Calculated properties

TiPt2Se3Te3 (P3m1), neutral point defect Vac_Pt (next to 3 Se and 3 Te), 36-atom cell, from the pure elements by r²SCAN+D3(BJ)-ATM (remark: doubtful: it includes the strain energy of another functional's geometry) → ΔE_f 2.84 eV
InGaS3 (P61), neutral S vacancy (site 2 of 3), 30-atom cell, from the pure elements by DFT-HSE06 → ΔE_f 2.16 eV
In6AlP7 (Cm), neutral point defect Vac_P (site 4 of 4), 28-atom cell, from the pure elements by AM05 (remark: doubtful: it includes the strain energy of another functional's geometry) → ΔE_f 3.12 eV
Cd6S5Se (P2/m), neutral point defect H_i, 48-atom cell, from the pure elements by DFT (LDA) (remark: doubtful: it includes the strain energy of another functional's geometry) → ΔE_f -0.13 eV
In8As3Sb5 (R3m), neutral In vacancy (site 2 of 8), 48-atom cell, from the pure elements by r²SCAN+D3(BJ)-ATM (remark: doubtful: it includes the strain energy of another functional's geometry) → ΔE_f 2.70 eV
Cs2PtH4 (P4_2/mnm), neutral point defect Pt_i, 28-atom cell, from the pure elements by DFT-PBEsol → ΔE_f 1.39 eV
SnSi6C2Ge5 (P1), neutral point defect Vac_Si (site 2 of 6), 28-atom cell, from the pure elements by DFT-r2SCAN (remark: doubtful: a label or description may not fit the structure that was computed) → ΔE_f 1.23 eV
RbKI2O6 (Pm), neutral point defect Vac_O (3-fold site), 30-atom cell, from the pure elements by DFT-PBEsol (remark: doubtful: two programs disagree under PBEsol) → ΔE_f 1.71 eV